First-principles data

elementary step Ru(acac)3* → Ru(acac)2* + acac* on Ru(10-15) with 4.1 CH3 nm⁻² preadsorbed, 1.69 nm² cell, acac: acetylacetonate; harmonic transition-state theory on r2SCAN+rVV10//rev-vdW-DF2 (remark: the same calculation in rev-vdW-DF2 missed its lab check on clean surfaces' barriers; may be too fast, as any rise to the separated fragments isn't counted); log10 of the forward rate coefficient in s⁻¹ at 200 °C 10.4; log10 of the forward rate coefficient in s⁻¹ at 300 °C 10.6; log10 of the forward rate coefficient in s⁻¹ at 400 °C 10.8
amorphous InGaO_x (In/Ga = 1/5), O atom (neighbours Ga at 1.80 Å (which has 6 O), Ga at 1.82 Å (4 O)), pristine, quenched model 5, 1 eV broadening, energies calibrated against the measured ZnO peak; LAK with a full core hole on r2SCAN geometries (remark: such values missed their lab check; a learned potential made the glass); leading-edge position of the O K-edge XAS at σ_abs = 0.25 Mb 531.90 eV; absorption-weighted mean photon energy ⟨E⟩ at the O K edge from 528 to 548 eV 538.59 eV; O K-edge XANES peak energy (peak 1 of 2) 534.0 eV; O K-edge photoabsorption peak location (no. 2 of 2) 537.8 eV
1L-WS2 on polar 1L-CuGaP2Se6, 2×2 overlayer on a 1×1 polar layer strained to match it, going from the state polarized away from WS2 to the state polarized toward it; optB86b-vdW (remark: not checked against measurements; sensitive to the choice of valence shells); ΔE -1.61 meV/Å²
Ru_Sc at the Σ3 (112)[1-10] STGB in L1₂ Al3Sc, solute coverage 0.61 atoms/nm²; r2SCAN; shortest Ru–Al interatomic distance 2.55 Å; dilation normal to the GB plane relative to the clean GB -0.07 Å
amorphous InGaO_x (In/Ga = 2/1), Ga atom (bonded to 4 O; 3.47 Å from the defect) at interstitial H (charge +1; as a hydroxyl; nearest metals In at 2.5 Å, In at 2.6 Å, Ga at 2.6 Å, In at 3.0 Å and In at 3.3 Å); HSE06 on r2SCAN geometries (remark: such values missed their lab check; a learned potential made the glass); ⁷¹Ga quadrupolar coupling constant C_Q 30.2 MHz
OH-covered amorphous HfO2 (6.7 nm⁻²) whose OH was then replaced by Br at 0.8 nm⁻², recoil ejection of HfBr from the surface, HfBr launched outward along the surface normal with 15.79 eV, all its atoms at one velocity, 6 Hf-O surface bonds, Hf 2.37 Å below the highest atom, 1.19 nm² cell at 0 K, single run, the outgoing fragment being the kicked atoms with any ligands still hanging on, minus any that broke away; r2SCAN molecular dynamics (remark: may be off, as the trajectory didn't conserve energy well; a learned potential made the glass); force opposing the fragment's departure at 16.3 fs 5.91 eV/Å; force opposing the fragment's departure at 32.8 fs 5.34 eV/Å; force opposing the fragment's departure at 50.8 fs 2.64 eV/Å; force opposing the fragment's departure at 70.3 fs 0.76 eV/Å; force opposing the fragment's departure at 91.3 fs 7.45 eV/Å; force opposing the fragment's departure at 118.3 fs 1.02 eV/Å
pre-reactive complex of the gas-phase protonolysis reaction Sn(N(CH3)2)4 + N2H4 -> Sn(N(CH3)2)3(NH2NH) + HN(CH3)2, multiplicity: singlet; r2SCAN-D4//ωB97X-D3(BJ) (remark: not checked against measurements); H − H(separated reactants) at 298 K -29.9 kJ mol⁻¹
rutile TiO2 in P42/mnm, no. 136, Co incorporated on the Ti sublattice (CoTi), spin-polarized, total moment 3 μB at charge state +2 and 2 μB at charge state +1; DD-r2SCAN (remark: the same atoms are lower as another defect; one charge is never the lowest (negative U); depends on the cell's size; from an extrapolated curve; such values missed their lab check); Franck–Condon relaxation energy in charge state +2 after a vertical transition from charge state +1 1.06 eV; Huang-Rhys parameter for charge state +2, from the relaxed geometry of charge state +1 35